When a 5-atom W cluster on bare WC(0001), ending in W (lowest heaped or upright form) is calculated with r²SCAN+rVV10, the shortest W-W distance in the cluster is 2.49 angstrom, the shortest adsorbate–W(surface) distance is 2.48 angstrom, the overall charge state of the cluster from Bader charge analysis is -0.35 e, the Hirshfeld-partitioned net spin moment on the supported cluster is 0.0 μB and the adhesion energy of the cluster to the support, without cluster relaxation energy (positive = attractive) is 17.42 eV.

When a 2-atom tungsten cluster on the bare (0001) face of β-Si3N4 (lowest flat-lying form) is calculated with r²SCAN+rVV10 (remark: the surface is metastable, as it has a lower form; the flat form isn't level), the shortest W-W distance in the cluster is 2.35 angstrom, the shortest adsorbate–N(surface) distance is 1.96 angstrom, the overall charge state of the cluster from Bader charge analysis is 1.72 e, the Hirshfeld-partitioned net spin moment on the supported cluster is 1.3 μB and the adhesion energy of the cluster to the support, without cluster relaxation energy (positive = attractive) is 10.04 eV.

We ran r²SCAN+rVV10 on W4 adsorbed on the fluorinated α-Al2O3(0001) surface with 15.3 bridging F atoms per nm² (lowest flat-lying form) (remark: the flat form isn't level) and found that its shortest W-W distance in the cluster is 2.25 angstrom, its shortest adsorbate–F(surface) distance is 2.67 angstrom, its overall charge state of the cluster from Bader charge analysis is 0.10 e, its Hirshfeld-partitioned net spin moment on the supported cluster is 0.0 μB and its adhesion energy of the cluster to the support, without cluster relaxation energy (positive = attractive) is 0.50 eV.

We ran r²SCAN+rVV10 on a 5-atom W cluster on TiN(111), with a full layer of O in the places of the next N (lowest heaped or upright form) (remark: an idealized termination) and found that its shortest W-W distance in the cluster is 2.34 angstrom, its shortest adsorbate–O(surface) distance is 2.02 angstrom, its overall charge state of the cluster from Bader charge analysis is 2.15 e, its Hirshfeld-partitioned net spin moment on the supported cluster is 1.0 μB and its adhesion energy of the cluster to the support, without cluster relaxation energy (positive = attractive) is 6.51 eV.

When a 3-atom W cluster on α-cristobalite SiO2(101) with 4.9 Si-CH3 per nm² (lowest flat-lying form) is calculated with r²SCAN+rVV10 (remark: the flat form isn't level), the shortest W-W distance in the cluster is 2.25 angstrom, the shortest adsorbate–H(surface) distance is 2.14 angstrom, the overall charge state of the cluster from Bader charge analysis is 0.11 e, the Hirshfeld-partitioned net spin moment on the supported cluster is 0.1 μB and the adhesion energy of the cluster to the support, without cluster relaxation energy (positive = attractive) is 0.66 eV.

When a 4-atom tungsten cluster on the bare (001) face of β-Mo2N (lowest heaped or upright form) is calculated with PBEsol, the shortest W-W distance in the cluster is 2.45 angstrom, the shortest adsorbate–N(surface) distance is 2.03 angstrom, the overall charge state of the cluster from Bader charge analysis is 0.30 e, the Hirshfeld-partitioned net spin moment on the supported cluster is 0.0 μB and the adhesion energy of the cluster to the support, without cluster relaxation energy (positive = attractive) is 11.39 eV.